First-principles data

## Si–O scission (cluster: Si(CH₃)(OH)₂-OSi(OH)₃, model for: low-k OSG, etchant: H₃PO₄, solvent: water), 1 M etchant, 3 more waters treated explicitly, direct channel with no intermediate adduct, distinct from the lowest-lying path found
ωB97M-V/C-PCM//B3LYP-D4 results
remark: this method missed its lab check
ΔG‡(25 °C, largest rise from reactants or any earlier minimum): 85.0 kJ/mol